Calculated properties

* Ba5 O11 Ru2 in C2/c: r2SCAN+rVV10 bulk modulus 97 GPa